Simulation summary

r2SCAN with HSE06's shift gives amorphous Si48Se52 (remark: a learned potential made the glass; this method failed a lab check: Tauc gap, between like materials) a calculated Tauc gap energy E_T of 2.04 eV.

r²SCAN predicts that amorphous hafnium tantalum magnesium aluminum oxide (Ta/(Hf+Ta+Mg+Al) = 0.23, Mg/(Hf+Ta+Mg+Al) = 0.17, Al/(Hf+Ta+Mg+Al) = 0.11) (remark: a learned potential made the glass) has a DC dielectric constant of 16.8.